DFT results

amorphous 2:1:1 indium-gallium-zinc oxide, O atom (bonded to 2 In, 1 Ga and 1 Zn; 2.74 Å from the defect) at interstitial H (charge -1; as H on metal; nearest metals In at 1.8 Å, Zn at 1.9 Å, Zn at 1.9 Å, Zn at 2.3 Å and Ga at 3.2 Å)
functional: HSE06 on r2SCAN geometries
remark: such values missed their lab check; a learned potential made the glass; usually not the lowest form at this charge
quadrupole coupling C_Q of ¹⁷O: -2.32 MHz